Simulation summary

## tetragonal copper monoxide (P4_2/mmc), (1 0 1) surface, 12.6 Å slab
DFT-PBE results
surface energy: 0.79 J/m2

## tetragonal Au1 Zr2 (I4/mmm), (1 0 1) surface, 15.7 Å slab
DFT-PBEsol results
surface energy: 1.94 J/m2